{"compound": "PrCoC2", "space_group": "No. 9", "method": "r2SCAN", "first-neighbor distance r(C–C) [Å]": 1.37, "distance between the nearest cobalt and carbon atoms [Å]": 1.94, "distance between the nearest praseodymium and carbon atoms [Å]": 2.73}
{"compound": "Ba6SrPt", "space_group": "No. 12", "method": "r2SCAN", "distance between the nearest barium and platinum atoms [Å]": 3.05, "distance between the nearest barium and strontium atoms [Å]": 4.38}
{"compound": "CeRuSn", "space_group": "No. 12", "method": "r2SCAN", "distance between the nearest cerium and ruthenium atoms [Å]": 2.26, "distance between the nearest ruthenium and tin atoms [Å]": 2.71}
{"compound": "Cs4OCl2", "space_group": "No. 12", "method": "r2SCAN+rVV10", "distance between the nearest cesium and oxygen atoms [Å]": 2.83, "distance between the nearest cesium and chlorine atoms [Å]": 3.50}
{"compound": "Y2ZnPdO6", "space_group": "No. 14", "method": "r2SCAN", "distance between the nearest palladium and oxygen atoms [Å]": 2.00, "distance between the nearest zinc and oxygen atoms [Å]": 2.04, "distance between the nearest yttrium and oxygen atoms [Å]": 2.24}
{"compound": "K2CuMgCl5", "space_group": "No. 36", "method": "r2SCAN+rVV10", "distance between the nearest copper and chlorine atoms [Å]": 2.21, "distance between the nearest magnesium and chlorine atoms [Å]": 2.43, "distance between the nearest potassium and chlorine atoms [Å]": 3.02}
{"compound": "Na2Zn2(C2O4)3·2H2O", "space_group": "No. 14", "method": "r2SCAN+rVV10", "distance between the nearest hydrogen and oxygen atoms [Å]": 0.98, "distance between the nearest carbon and oxygen atoms [Å]": 1.25, "distance between the nearest zinc and oxygen atoms [Å]": 2.04, "distance between the nearest sodium and oxygen atoms [Å]": 2.30}
{"compound": "Tb5CuBi3", "space_group": "No. 189", "method": "r2SCAN+rVV10", "first-neighbor distance r(Cu–Cu) [Å]": 2.70, "distance between the nearest terbium and copper atoms [Å]": 2.79, "distance between the nearest terbium and bismuth atoms [Å]": 3.14, "first-neighbor distance r(Tb–Tb) [Å]": 3.18}
{"compound": "Na2ScPaS4", "space_group": "No. 10", "method": "r2SCAN", "distance between the nearest scandium and sulfur atoms [Å]": 2.65, "distance between the nearest protactinium and sulfur atoms [Å]": 2.73, "distance between the nearest sodium and sulfur atoms [Å]": 2.82}
{"compound": "CsRbAgSb", "space_group": "Ama2", "method": "r2SCAN+rVV10", "distance between the nearest silver and antimony atoms [Å]": 2.69, "distance between the nearest cesium and rubidium atoms [Å]": 3.79}
{"compound": "SrCo2Zn3", "space_group": "No. 191", "method": "r2SCAN", "distance between the nearest cobalt and zinc atoms [Å]": 2.51, "distance between the nearest strontium and cobalt atoms [Å]": 3.20}
{"compound": "BaPdZn2Ga", "space_group": "No. 123", "method": "r2SCAN", "distance between the nearest palladium and gallium atoms [Å]": 2.41, "distance between the nearest palladium and zinc atoms [Å]": 2.46, "distance between the nearest barium and zinc atoms [Å]": 3.44}
{"compound": "VMn2Al3", "space_group": "P4mm", "method": "r2SCAN", "distance between the nearest vanadium and manganese atoms [Å]": 2.55, "distance between the nearest manganese and aluminum atoms [Å]": 2.60}
{"compound": "SrLa2Ga4", "space_group": "Immm", "method": "r2SCAN", "first-neighbor distance r(Ga–Ga) [Å]": 2.49, "distance between the nearest lanthanum and gallium atoms [Å]": 3.22, "distance between the nearest strontium and gallium atoms [Å]": 3.40}
{"compound": "Eu2CuN2", "space_group": "No. 139", "method": "r2SCAN", "distance between the nearest copper and nitrogen atoms [Å]": 1.85, "distance between the nearest europium and nitrogen atoms [Å]": 2.39}
{"compound": "Mg6ZnGa5", "space_group": "No. 65", "method": "r2SCAN", "distance between the nearest magnesium and gallium atoms [Å]": 2.89, "distance between the nearest magnesium and zinc atoms [Å]": 2.90, "first-neighbor distance r(Ga–Ga) [Å]": 2.93}
{"compound": "LaInO3", "space_group": "No. 167", "method": "r2SCAN", "distance between the nearest indium and oxygen atoms [Å]": 2.15, "distance between the nearest lanthanum and oxygen atoms [Å]": 2.34}
{"compound": "La2AsTe", "space_group": "R-3m", "method": "r2SCAN+rVV10", "distance between the nearest lanthanum and arsenic atoms [Å]": 3.05, "distance between the nearest lanthanum and tellurium atoms [Å]": 3.28}
{"compound": "V3C2", "space_group": "R-3c", "method": "r2SCAN", "distance between the nearest vanadium and carbon atoms [Å]": 1.99}
{"compound": "SrAgP", "space_group": "P-6m2", "method": "r2SCAN", "distance between the nearest silver and phosphorus atoms [Å]": 2.52, "distance between the nearest strontium and phosphorus atoms [Å]": 3.31}
{"compound": "Rb3Ag2NpBr9", "space_group": "No. 164", "method": "r2SCAN+rVV10", "distance between the nearest silver and bromine atoms [Å]": 2.70, "distance between the nearest neptunium and bromine atoms [Å]": 2.76, "distance between the nearest rubidium and bromine atoms [Å]": 3.49}
{"compound": "MgCr2HfS6", "space_group": "R3", "method": "r2SCAN", "distance between the nearest chromium and sulfur atoms [Å]": 2.41, "distance between the nearest hafnium and sulfur atoms [Å]": 2.50, "distance between the nearest magnesium and sulfur atoms [Å]": 2.50}
{"compound": "Ag5InCl12", "space_group": "No. 2", "method": "r2SCAN+rVV10", "distance between the nearest silver and chlorine atoms [Å]": 2.47, "distance between the nearest indium and chlorine atoms [Å]": 2.49}
{"compound": "Y2MgRu", "space_group": "Pnma", "method": "r2SCAN", "distance between the nearest yttrium and ruthenium atoms [Å]": 2.78, "distance between the nearest magnesium and ruthenium atoms [Å]": 2.80}
{"compound": "C14H16O4Se", "space_group": "No. 15", "method": "r2SCAN+rVV10", "distance between the nearest carbon and hydrogen atoms [Å]": 1.09, "distance between the nearest carbon and oxygen atoms [Å]": 1.22, "first-neighbor distance r(C–C) [Å]": 1.34, "distance between the nearest carbon and selenium atoms [Å]": 1.95}
{"compound": "C14H10F2N2", "space_group": "P21/c", "method": "r2SCAN+rVV10", "distance between the nearest carbon and hydrogen atoms [Å]": 1.08, "distance between the nearest carbon and nitrogen atoms [Å]": 1.29, "distance between the nearest carbon and fluorine atoms [Å]": 1.36, "first-neighbor distance r(C–C) [Å]": 1.38}
{"compound": "Y2TiNi3Ge4", "space_group": "No. 115", "method": "r2SCAN", "distance between the nearest nickel and germanium atoms [Å]": 2.36, "distance between the nearest titanium and germanium atoms [Å]": 2.53, "distance between the nearest yttrium and nickel atoms [Å]": 3.08}
{"compound": "AuAsS4", "space_group": "No. 2", "method": "r2SCAN+rVV10", "distance between the nearest arsenic and sulfur atoms [Å]": 2.17, "distance between the nearest gold and sulfur atoms [Å]": 2.36}
{"compound": "La5Pd5Au2", "space_group": "C2/m", "method": "r2SCAN", "first-neighbor distance r(Pd–Pd) [Å]": 2.75, "distance between the nearest palladium and gold atoms [Å]": 2.76, "distance between the nearest lanthanum and palladium atoms [Å]": 2.97, "distance between the nearest lanthanum and gold atoms [Å]": 3.10}
{"compound": "RbCuCl2", "space_group": "No. 166", "method": "r2SCAN+rVV10", "distance between the nearest copper and chlorine atoms [Å]": 2.09, "distance between the nearest rubidium and chlorine atoms [Å]": 3.25}
{"compound": "RbLi2PuCl6", "space_group": "R-3", "method": "r2SCAN+U", "distance between the nearest lithium and chlorine atoms [Å]": 2.55, "distance between the nearest plutonium and chlorine atoms [Å]": 2.73, "distance between the nearest rubidium and chlorine atoms [Å]": 3.31}
{"compound": "AgTe3I", "space_group": "No. 53", "method": "r2SCAN+rVV10", "first-neighbor distance r(Te–Te) [Å]": 2.75, "distance between the nearest silver and tellurium atoms [Å]": 2.79, "distance between the nearest silver and iodine atoms [Å]": 2.90}